Simulation summary

r2SCAN+rVV10 + transition-state theory with a kT/h prefactor predicts that a Ge3≡Ge• dangling bond near the GeO₂/Ge(001) interface (0.9 Å into the Ge from interface 1, total charge 0, reaction: Ge-Cl + H2O → Ge-OH + HCl) (remark: one path at one site in one model; not checked against measurements) has a lg(k_f/s⁻¹), ZPE-corrected, at 125 °C of 2.2 and a lg(k_f/s⁻¹), ZPE-corrected, at 400 °C of 6.8.
r2SCAN+rVV10 + transition-state theory with a kT/h prefactor gives a Si dangling bond (backed by three O) near the interface of SiO2 on Si0.75Ge0.25(110) strained to Si (4.3 Å into the amorphous SiO2 from interface 2, total charge 0, reaction: Si-Cl + H2O → Si-OH + HCl) (remark: one path at one site in one model; an end point may not be fully relaxed; not checked against measurements) a lg(k_f/s⁻¹), ZPE-corrected, at 125 °C of 0.8, a lg(k_f/s⁻¹), ZPE-corrected, at 400 °C of 6.0, a log10 of the backward rate constant in s⁻¹, including ZPE correction, at 125 °C of 5.5 and a log10 of the backward rate constant in s⁻¹, including ZPE correction, at 400 °C of 8.7.
r2SCAN + transition-state theory with a kT/h prefactor gives Si dangling bond back-bonded to two Si and one O near the HfSiO₄/Si(001) interface (0.7 Å into the Si from interface 1, the upper (001) face of Si against HfSiO4, total charge -1, reaction: Si-H + H in a bond of the channel → bare Si + H2) (remark: one path at one site in one model; the bonds that change differ from those named; the H2 is bound to the site; the reactants have a lower arrangement; the same calculation in HSE06 missed its lab check) a lg(k_f/s⁻¹), ZPE-corrected, at 125 °C of 3.8 and a lg(k_f/s⁻¹), ZPE-corrected, at 400 °C of 7.8.